Simulation summary

Within r2SCAN, Al2Sr3As4 in No. 15 is found to have a mean static relative permittivity ε_s of 15.1, a mean energy ⟨ħω⟩ of the polar phonon modes of 24 meV and an average phonon energy of 21 meV. Within r2SCAN, Cd2SiAs4 in Pnma is found to have a mean static relative permittivity ε_s of 16.8, a mean energy ⟨ħω⟩ of the polar phonon modes of 17 meV and an average phonon energy of 21 meV. Within r2SCAN, Al5P3Se3 in No. 25 is found to have a mean static relative permittivity ε_s of 8.8, a mean energy ⟨ħω⟩ of the polar phonon modes of 45 meV and an average phonon energy of 33 meV. AlCu2BSe4 in No. 82 was studied in r2SCAN, where its mean static relative permittivity ε_s equals 9.5, its mean energy ⟨ħω⟩ of the polar phonon modes equals 43 meV and its average phonon energy equals 28 meV. Within r2SCAN, GaCd2CuSe4 in No. 121 is found to have a mean static relative permittivity ε_s of 11.2, a mean energy ⟨ħω⟩ of the polar phonon modes of 25 meV and an average phonon energy of 17 meV. β-aluminium titanate was studied in r2SCAN, where its mean static relative permittivity ε_s equals 13.8, its mean energy ⟨ħω⟩ of the polar phonon modes equals 94 meV and its average phonon energy equals 57 meV. Ta3N5 in Cmcm was studied in r2SCAN, where its mean static relative permittivity ε_s equals 40.8, its mean energy ⟨ħω⟩ of the polar phonon modes equals 86 meV and its average phonon energy equals 50 meV. CuAu-type In0.5Ga0.5P was studied in r2SCAN, where its mean static relative permittivity ε_s equals 12.3, its mean energy ⟨ħω⟩ of the polar phonon modes equals 44 meV and its average phonon energy equals 28 meV. Within r2SCAN, TcP3 in No. 62 is found to have a mean static relative permittivity ε_s of 30.4, a mean energy ⟨ħω⟩ of the polar phonon modes of 43 meV and an average phonon energy of 39 meV. calcium tin oxide in No. 62 was studied in r2SCAN, where its mean static relative permittivity ε_s equals 16.5, its mean energy ⟨ħω⟩ of the polar phonon modes equals 62 meV and its average phonon energy equals 42 meV. Experiment gives it a static permittivity of 14 (ceramic). Within r2SCAN, HfY2S5 in No. 62 is found to have a mean static relative permittivity ε_s of 17.8, a mean energy ⟨ħω⟩ of the polar phonon modes of 38 meV and an average phonon energy of 26 meV. luzonite Ga0.75Al0.25As was studied in r2SCAN, where its mean static relative permittivity ε_s equals 12.6, its mean energy ⟨ħω⟩ of the polar phonon modes equals 38 meV and its average phonon energy equals 25 meV.